Simulation summary

MgO, aluminum replacing magnesium paired with sodium replacing magnesium, charge state 0
functional: r²SCAN
Bader charge of Mg (one atom 4.4 Å from the defect's centre): 1.67 e